Crystal  Symmetry  Case  Method  Remark  Result
hexagonal Ti$_{6}$RuAlC$_{4}$  P$\bar{6}$m2  substitutional Sn on the Al site, substituted fraction x = 1/4  DFT-r2SCAN  -  DOS within ~0.4 eV of E$_{F}$ 0.365 states/eV per atom
trigonal YZr$_{2}$N$_{3}$  P$\bar{3}$m1  substitutional Hf on the Zr site, substituted fraction x = 1/8  rev-vdW-DF2  -  DOS within ~0.4 eV of E$_{F}$ 0.284 states/eV per atom
orthorhombic NbMoSSe$_{3}$  Pmm2  substitutional P on the S site, substituted fraction x = 1/4  MS0  -  DOS within ~0.4 eV of E$_{F}$ 0.470 states/eV per atom
tetragonal Ta$_{2}$MoMn  P4/mmm  -  DFT-HSE06  -  DOS within ~0.4 eV of E$_{F}$ 0.539 states/eV per atom
monoclinic MoNb$_{2}$AlC$_{3}$  Cm  -  DFT (LDA)  -  DOS within ~0.4 eV of E$_{F}$ 0.369 states/eV per atom
orthorhombic Sc$_{4}$PdGa$_{3}$  Pmm2  -  HSE03  -  DOS within ~0.4 eV of E$_{F}$ 0.585 states/eV per atom
Co5Pt2Pd  Pmm2  Au substituting for Pt (next to 6 Co, 4 Pd and 2 Pt), 1 in 8  DFT-PBEsol  -  DOS within ~0.4 eV of E$_{F}$ 1.122 states/eV per atom; spin polarisation in the vicinity of the Fermi level -55.66 %; net spin magnetic moment per cell 38.57 μ_B; largest local spin magnetic moment μ$_{spin}$ 1.811 μ_B
Cu2 Ge1 S2 Te2 Zn1  Fmm2, no. 42  -  DFT-PBEsol  -  DOS within ~0.4 eV of E$_{F}$ 0.171 states/eV per atom
hexagonal HfNbRh$_{6}$  P$\bar{6}$m2  substitutional Ru on the Rh site (site 2 of 2), substituted fraction x = 1/18  DFT-PBEsol  -  DOS within ~0.4 eV of E$_{F}$ 0.848 states/eV per atom
monoclinic SrAu$_{3}$Ge  C2/m  neutral Sr monovacancy, 30-site supercell  DFT-PBEsol  doubtful: the average over energy may be far from the value at the Fermi level itself, and can even change the other way  DOS within ~0.4 eV of E$_{F}$ 0.336 states/eV per atom
orthorhombic Sc$_{2}$CuSi$_{3}$  Fmmm  substitutional Y on the Sc site (next to 2 Cu and 10 Si), substituted fraction x = 1/12  DFT-r2SCAN  -  DOS within ~0.4 eV of E$_{F}$ 0.326 states/eV per atom
orthorhombic La$_{3}$YSb$_{4}$  Cmmm  neutral Sb monovacancy (next to 4 La and 2 Y), 32-site supercell  DFT-r2SCAN  -  DOS within ~0.4 eV of E$_{F}$ 0.278 states/eV per atom
anticotunnite magnesium silicide  -  substitutional Ag on the Mg site (12-fold site), substituted fraction x = 1/16  DFT-r2SCAN  -  DOS within ~0.4 eV of E$_{F}$ 0.216 states/eV per atom
PdAu3In3Sn3  P3m1  -  SCAN+rVV10  doubtful  DOS within ~0.4 eV of E$_{F}$ 0.298 states/eV per atom
orthorhombic Au$_{5}$Ag  Amm2  neutral Ag monovacancy, 36-site supercell  OFR2  -  DOS within ~0.4 eV of E$_{F}$ 0.310 states/eV per atom
beta1-trinickel silicide  -  -  HSEsol  -  DOS within ~0.4 eV of E$_{F}$ 0.395 states/eV per atom
monoclinic Cu$_{2}$GeSSe$_{2}$  Cm  -  DFT-r2SCAN  -  DOS within ~0.4 eV of E$_{F}$ 0.221 states/eV per atom
trigonal Ge$_{10}$Si$_{3}$C$_{3}$  P3m1  neutral Ge monovacancy (site 3 of 10), 48-site supercell  DFT (LDA)  doubtful: a label or description may not fit the structure that was computed  DOS within ~0.4 eV of E$_{F}$ 0.179 states/eV per atom
hexagonal close-packed titanium  -  substitutional Zn impurity, substituted fraction x = 1/36  HISS  -  DOS within ~0.4 eV of E$_{F}$ 0.576 states/eV per atom
tetragonal RuRhNi$_{2}$Al$_{4}$  P4/mmm  -  DFT-PBEsol  -  DOS within ~0.4 eV of E$_{F}$ 0.444 states/eV per atom
tetragonal Pt$_{7}$Cu$_{5}$  P4mm  substitutional Ag on the Cu site (site 3 of 5), doped with 20% silver  r2SCAN+SOC  -  DOS within ~0.4 eV of E$_{F}$ 0.882 states/eV per atom
monoclinic HfTi$_{5}$N$_{5}$  C2/m  -  OFR2  -  DOS within ~0.4 eV of E$_{F}$ 0.474 states/eV per atom
trigonal WCo$_{4}$Al  P$\bar{3}$m1  -  DFT-HSE06  -  DOS within ~0.4 eV of E$_{F}$ 0.471 states/eV per atom; spin polarisation in the vicinity of the Fermi level -26.63 %; largest local spin magnetic moment μ$_{spin}$ 2.083 μ_B
tetragonal Ni$_{8}$Al  I4/mmm  -  DFT-PBEsol  -  DOS within ~0.4 eV of E$_{F}$ 1.454 states/eV per atom; spin polarisation in the vicinity of the Fermi level -36.34 %; largest local spin magnetic moment μ$_{spin}$ 0.402 μ_B
monoclinic Nb$_{2}$Mo$_{4}$IrAl  Pm  -  DFT-r2SCAN  -  DOS within ~0.4 eV of E$_{F}$ 0.947 states/eV per atom
orthorhombic Hf$_{6}$Zr$_{2}$CN$_{7}$  Pmmm  substitutional P on the N site (site 5 of 5), substituted fraction x = 1/14  HISS  -  DOS within ~0.4 eV of E$_{F}$ 0.226 states/eV per atom
Heusler HfNi2Al  Fm-3m  Ti substituting for Hf, 1 in 8  DFT-PBEsol  -  DOS within ~0.4 eV of E$_{F}$ 0.673 states/eV per atom
monoclinic Ni$_{2}$CuAl$_{4}$  Cm  -  DFT-r2SCAN  -  DOS within ~0.4 eV of E$_{F}$ 0.395 states/eV per atom
hexagonal PtNi$_{3}$  P6$_{3}$/mmc  substitutional Co on the Ni site, substituted fraction x = 1/18  DFT-PBEsol  -  DOS within ~0.4 eV of E$_{F}$ 1.553 states/eV per atom; spin polarisation in the vicinity of the Fermi level -58.76 %; net spin magnetic moment per cell 15.99 μ_B; largest local spin magnetic moment μ$_{spin}$ 1.926 μ_B
6R-tantalum diselenide  -  substitutional Hf on the Ta site (site 2 of 2), doped with 5.56% hafnium  optB88-vdW  doubtful: the cells may differ in a second way, such as a distortion that only some of them made, so their differences needn't come from the stated change  DOS within ~0.4 eV of E$_{F}$ 0.514 states/eV per atom
orthorhombic TiCu$_{4}$  Pnma  (100) slab, 6.7 Å thick film  DFT-PBEsol  -  DOS within ~0.4 eV of E$_{F}$ 0.660 states/eV per atom
Y2TiPt3Al4  P-4m2  neutral Al-on-Pt antisite (8-fold site), 30-atom cell  DFT-r2SCAN  -  DOS within ~0.4 eV of E$_{F}$ 0.620 states/eV per atom